Simulation summary

- barium magnesium iron silicide Ba2MgFe4Si4 (space group Cmcm): DFT-PBE volume per atom 18.5 Å^3/atom
- ordered Ba0.5Sr0.5MnO3 (space group P-6m2), spin-restricted: DFT-PBE volume per atom 13.0 Å^3/atom
- titanium niobium nitride Ti2NbN3 (space group Cmmm): vdW-DF-cx volume per atom 9.9 Å^3/atom
- lutetium nickel phosphide LuNi4P2 (space group P4_2/mnm): SevenNet-l3i5 (machine-learned potential) volume per atom 12.7 Å^3/atom
- ordered Pb3P0.5As1.5 (space group R-3m): PET-OMAD-S (machine-learned potential) volume per atom 32.4 Å^3/atom
- cubic K2SnBr6: PET-MAD-S 1.6 (machine-learned potential) volume per atom 33.0 Å^3/atom
- lanthanum nickel manganese sulfide La2NiMnS6 (space group Fm-3m), P = 7.5 GPa: DFT-PBEsol volume per atom 17.3 Å^3/atom
- ordered Mg0.25Cd0.75O (space group Pm): DFT-PBEsol volume per atom 15.1 Å^3/atom
- tantalum vanadium hydride TaVH (space group Cm), (001) plane strained biaxially by +1.5%: MACE-MPA-0 (machine-learned potential) volume per atom 11.5 Å^3/atom
- GeBi2S2Te2 (space group I-4m2), at 8 GPa: DFT-PBE volume per atom 25.1 Å^3/atom
- HfTiI8 (space group C2): PBE+D3(BJ) volume per atom 37.6 Å^3/atom
- lanthanum nickel zinc oxide La2NiZnO6 (space group R-3): DFT-PBEsol volume per atom 11.4 Å^3/atom